DFT results

Q: What does DFT (PBEsol) give for YbGa2P2 in P-3m1, trigonal?
A: The ΔEf is -0.55 eV per atom.

Q: What does optB86b-vdW give for Rb4KNaBi2 in P-6m2?
A: The ΔEf is -0.41 eV per atom.

Task: estimate the DFT (r2SCAN) result for CoPt3Ni3 in Imm2, orthorhombic (remark: doubtful: it includes the strain energy of another functional's geometry).
Answer: ΔEf -0.08 eV per atom

Task: estimate the SevenNet-0 (machine-learned potential) result for Co3Al2 in P4/mmm, tetragonal.
Answer: ΔEf -0.47 eV per atom

Q: What does DFT (r2SCAN) give for Cd3Zn2Te5 in I-4m2, tetragonal?
A: The ΔEf is -0.55 eV per atom.

Measurements on RbMnCl3 (hexagonal, hexagonal BaTiO3 type, P63/mmc) find a formation enthalpy of -224.7 kcal/mol (298 K, solution calorimetry).
Task: estimate the hybrid DFT (HSE06) result for RbMnCl3 in Pm-3m (remark: doubtful: it includes the strain energy of another functional's geometry).
Answer: ΔEf -1.81 eV per atom

Q: What does PET-MAD-S 1.6 (machine-learned potential) give for Tl2SiS3 in C2/m, monoclinic?
A: The ΔEf is -0.73 eV per atom.

Task: estimate the DFT (PBEsol) result for SrCuSb in P63/mmc.
Answer: ΔEf -0.71 eV per atom

Q: What does DFT (PBEsol) give for NbNi5 in F-43m?
A: The ΔEf is -0.22 eV per atom.

Task: estimate the DFT (LDA) result for W2GeSi3 in Cm (remark: doubtful: it includes the strain energy of another functional's geometry).
Answer: ΔEf -0.31 eV per atom

Task: estimate the rev-vdW-DF2 result for VPt2S4Te2 in C2/m, monoclinic.
Answer: ΔEf -0.43 eV per atom

Q: What does DFT (LDA) give for MgMnCoPt in F-43m?
A: The ΔEf is -0.13 eV per atom.

Q: What does DFT (LDA) give for TaVNi4 in Pmmn, orthorhombic?
A: The ΔEf is -0.29 eV per atom.

Q: What does DFT (r2SCAN) give for Ca4Au4Si3Ge in R3, rhombohedral?
A: The ΔEf is -0.65 eV per atom.

Q: What does DFT (LDA) give for Sb3Se3O in P63/m, hexagonal?
A: The ΔEf is -0.44 eV per atom.

Experiment gives Ni3Sb (δ, Pmmn) a formation enthalpy of -75.3 kJ/mol.
Q: What does PET-OMat-S (machine-learned potential) give for Ni3Sb in I4/mmm?
A: The ΔEf is -0.12 eV per atom.